Calculated properties

Within r2SCAN, zirconium germanate (ZrGeO4) in Cmmm, no. 65 is found to have a formation energy of -2.66 eV/atom.